crystal & functional & remark & ΔE$_{sub}$ of Ag relative to the most stable Ag state there [eV] & relative stability of the Ag_Mo–V_Mo pair (energy above the most stable Ag state there) [eV] \\
\hline
Ag diffusion along the bcc Mo Σ3[1-10](112) STGB & RPBE & the same calculation in r2SCAN missed its lab check & 0.00 & 2.06 \\